reaction RhH* + H* → Rh* + H2* on Si-terminated MnP-type RhSi(011) (axes b < a < c) by harmonic transition-state theory on RPBE//rev-vdW-DF2 (remark: the saddle is only one stage's, and another may be higher; DFT didn't follow the whole path) -> log10 of the forward reaction rate per site in s⁻¹ at unit coverages and 200 °C 4.4, log10 of the forward reaction rate per site in s⁻¹ at unit coverages and 300 °C 6.1, log10 of the forward reaction rate per site in s⁻¹ at unit coverages and 400 °C 7.2, log10 of the reverse rate constant in s⁻¹ at 300 °C, per site at unit coverages 7.6
AlAu [P21/m, no. 11], single Al self-diffusion hop by the vacancy mechanism, 2.99 Å jump with fractional vector 0.16, -0.5, 0.36, from the 2e Al site whose nearest neighbor is Au at 2.61 Å to an equivalent one, cell with β = 92° by PBEsol + a wind-force scattering model (remark: the same calculation in r2SCAN missed its lab check) -> electromigration wind-force coefficient K, Z*_wind × ρ, with j parallel to the jump vector (negative = force in the direction of electron flow) -57 μΩ-cm
gas-phase reaction Ir(hfac)(C2H4)2 + H2 → IrH(C2H4)2 + Hhfac, hfac: hexafluoroacetylacetonato by CCSD(T)//PBE0-D3(BJ) (remark: not checked against measurements; the saddle lies below the separated products; oxidative addition wasn't searched) -> enthalpy of activation at 298 K (one step, relative to separated reactants) 114.5 kJ/mol
freestanding (-111)-oriented monoclinic HfO2 (P21/c) thin film with a thickness of 5 cation layers, bare by one-shot HSE06 on r²SCAN+rVV10 orbitals and geometries (remark: not checked against measurements) -> E_surf (mean of both faces) 1.1 J/m^2, ΔE_tot w.r.t. the bulk P21/c phase 307.3 meV per cation
gas-phase reaction GeHBr3 → GeBr3 + H by CCSD(T)//PBE0-D3(BJ) -> bond dissociation enthalpy at 298 K 322.5 kJ/mol
amorphous indium gallium zinc oxide with an atomic ratio of In:Ga:Zn = 3:1:2, O atom (bonded to 3 In; to 3 In and 1 Zn without the defect; 3.44 Å from the defect) at interstitial H (charge -1; as a hydroxyl; nearest metals Zn at 2.4 Å, Zn at 2.4 Å, Zn at 2.5 Å, In at 2.8 Å and In at 2.9 Å) by DFT (r2SCAN) (remark: not checked against measurements; a learned potential made the glass; metals trap two of the electrons, and in HSE06 such forms are almost never as stable as charge +1; without the cell's charged background, about 0.2 eV higher per unit of positive charge; with the core hole its sign may differ) -> initial-state O 1s core-level binding energy shift relative to the O average in the defect-free film -0.19 eV, initial-state chemical shift of the O 1s XPS binding energy from the same atom's defect-free value -0.53 eV
amorphous In-Ga-Zn oxide (In:Ga:Zn = 1:3:2), In atom (bonded to 5 O and 1 H; to 5 O without the defect; 2.23 Å from the defect) at an O vacancy holding two H (charge +2; as one H on metal and a hydroxyl; the missing O was bonded to 2 In and 1 Ga; nearest metals Ga at 1.9 Å, In at 2.1 Å, In at 2.2 Å, Ga at 3.2 Å and Ga at 3.2 Å) by DFT (r2SCAN) (remark: such values missed their lab check, which had only other elements; a learned potential made the glass) -> ¹¹⁵In nuclear quadrupole coupling constant (C_Q) 381 MHz, EFG asymmetry parameter η 0.74
amorphous indium gallium zinc oxide with an atomic ratio of In:Ga:Zn = 1:4:1, Ga atom (neighbours O at 1.85, 1.89 and 1.89 Å; nearest metal Ga at 2.96 Å; 1.71 Å from the defect) with the most spin in its sphere at an O vacancy (charge +1; the missing O was bonded to 1 In and 2 Ga; nearest metals Ga at 1.7 Å, In at 2.2 Å, Ga at 2.7 Å, In at 3.4 Å and Ga at 3.4 Å) by HSE06 on r²SCAN geometries (remark: not checked against measurements; a learned potential made the glass; this method's Ga and In couplings were 30 to 70% too small in two measured radicals; the isotropic part lacks core polarization; this form is never the stable one in HSE06) -> isotropic hyperfine parameter for ⁶⁹Ga 2437 MHz, ⁶⁹Ga principal hyperfine coupling (smallest in magnitude) 2374 MHz, principal ⁶⁹Ga HFCC (middle in magnitude) 2379 MHz, ⁶⁹Ga HFC tensor principal value of greatest magnitude 2557 MHz
Σ37 (610)[001] symmetric tilt grain boundary in fcc Al by DFT (r2SCAN) (remark: not checked against measurements) -> work of separation of the interface 1.62 J/m^2
parallel bilayer of MoSi2N4 midway between AbBcBbA BcCaCcB and AbBcBbA CaAbAaC stacking, sites lettered from the bottom, anions in capitals by optB86b-vdW (remark: not checked against measurements; sensitive to the choice of valence shells) -> energy relative to AbBcBbA BcCaCcB stacking 11.58 meV per unit cell, van der Waals gap (distance between facing atomic planes) 3.069 Å
disilicon dinitride oxide [Cmc21, no. 36], B substituting for O (B_O), with the pure elements as reservoirs by rev-vdW-DF2 with HSE06 band edges (remark: not checked against measurements) -> formation energy with the Fermi level at midgap 8.73 eV, ground-state defect charge for EF − EV = Eg/2 0.00 e
H-covered silicon (001) surface with 2×1 periodicity, apart from the reaction site, containing one subsurface Sn atom just under the reaction site, reaction Cl* + H* → HCl(g) (recombinative desorption) at the two atoms of one dimer (Si-Cl and Si-H), 2.36 nm² cell by r²SCAN+rVV10 (remark: this method missed its lab check on barriers; no saddle was found) -> activation energy 2.97 eV
gaseous GaCl2(OH), name: dichloro(hydroxo)gallium by ωB97X-D3(BJ) -> Hirshfeld charge of the gallium atom 0.58 e, minimum Hirshfeld atomic charge q(Cl) -0.20 e, most positive Cl net atomic charge by Hirshfeld partitioning -0.18 e, Hirshfeld charge on the OH ligand -0.21 e
hafnium zirconate [Pc, no. 7], vacancy–H defect pair (V_Zr–H_i), polar orthorhombic phase, Hf and Zr in alternate (001) planes, charge -3, C1 symmetry by HSE06 at r²SCAN's lattice -> H–O bond length at the defect 0.963 Å, H···O distance from the defect H atom to the nearest acceptor it points toward 2.319 Å
aqueous-phase Ge–H bond breaking induced by HF2⁻ in the GeH(SiH3)F–H cluster representing SiGe, 3 further explicit waters, etchant at 1 mol/L, associative path by ωB97M-V/C-PCM//B3LYP-D4 (remark: this method missed its lab check; no saddle was found, so a constrained structure stands in for it) -> relative Gibbs energy of TS1 (Ge-F formation, 25 °C, separated reactants taken as zero) 29.0 kJ/mol
charge-compensated Al/Ti co-doped polar orthorhombic Hf0.5Zr0.5O2 (Pca2_1) with Al on 12.5% and Ti on 6.25% of cation sites and vacancies on 3.12% of O sites, stress-free, one quasi-random Hf13Zr13Al4Ti2O62 cell by HSE06 on r²SCAN+rVV10 geometries (remark: not checked against measurements; a more distorted form of the stress-free polar phase is lower) -> computed band gap (counting any defect levels) 4.5 eV
an adlayer of CH on Si/Ti-terminated C54-TiSi2(131) (axes a < b < c), 1.11 nm² cell by r²SCAN+rVV10//rev-vdW-DF2 (remark: not checked against measurements) -> ΔEf per adsorbate at 0.9 nm^-2 vs. CH4(g) and H2(g), mean 0.78 eV, ΔEf per adsorbate at 3.6 nm^-2 vs. CH4(g) and H2(g), mean 0.87 eV, ΔEf per adsorbate at 5.4 nm^-2 vs. CH4(g) and H2(g), mean 0.97 eV, ΔEf per adsorbate at 7.2 nm^-2 vs. CH4(g) and H2(g), mean 1.03 eV, ΔEf per adsorbate at 9.0 nm^-2 vs. CH4(g) and H2(g), mean 1.16 eV
Ga9Rh2 [P21/c, no. 14], r2SCAN structure, axes b < a < c by PBEsol + Boltzmann transport with a constant mean free path (remark: the same calculation in r2SCAN missed its lab check) -> Hall carrier density at 295 K from the absolute value of the average Hall coefficient 5.26 ×10²² cm⁻³, μH(295 K) per nm of mean free path 0.473 cm²/(V s)
amorphous indium gallium zinc oxide with an atomic ratio of In:Ga:Zn = 2:1:2, In atom (bonded to 5 O; to 6 O without the defect; 2.54 Å from the defect) at an O vacancy (charge 0; the missing O was bonded to 3 In; nearest metals In at 1.8 Å, In at 1.9 Å, In at 2.5 Å, In at 3.2 Å and Zn at 3.5 Å) by DFT (r2SCAN) (remark: not checked against measurements; a learned potential made the glass; with the core hole its sign may differ) -> initial-state In 1s core-level binding energy shift relative to the In average in the defect-free film 0.48 eV, initial-state chemical shift of the In 1s XPS binding energy from the same atom's defect-free value 0.23 eV
Sc_Mo in free-standing monolayer 2H-MoTe2 by hybrid DFT (HSE06) (remark: not checked against measurements) -> defect formation energy in the neutral charge state, with chemical potentials set by hcp Sc and bcc Mo -0.67 eV
gas-phase reaction AlH2(N(CH3)2) → AlH2(CH3NCH2) + H by rev-vdW-DF2//PBE0-D3(BJ) (remark: not checked against measurements) -> ΔH_rxn at 298 K 366.1 kJ/mol
zinc monoxide, Co substituting for Zn (Co_Zn), charge 0, spin 3/2, about C3v symmetry, nucleus: O with 4 Zn at 1.97 to 1.98 Å, 3.22 Å from the atom with the most spin by PBEsol on HSE06 geometries (remark: not a gapped ground state in this method) -> isotropic part of the ¹⁷O hyperfine tensor 2.89 MHz, ¹⁷O anisotropic hfi parameter (A∥ − a)/2 -0.31 MHz, ¹⁷O CQ 0.06 MHz, site spin magnetisation (Voronoi-cell integration) 0.000 electrons
SiOBr + Cl channel of gas-phase SiOClBr dissociation by PBE0-D3(BJ)//ωB97X-D3(BJ) (remark: not checked against measurements) -> D_0 4.19 eV
Nb2CS MAX phase, r2SCAN structure by DFT (r2SCAN) -> G/A (ballistic) across (0001) 0.346 ×10¹⁵ S/m², G/A (ballistic) across (10-10) 0.744 ×10¹⁵ S/m², G/A (ballistic) across (11-20) 0.733 ×10¹⁵ S/m², G/A (ballistic) across (10-11) 0.732 ×10¹⁵ S/m²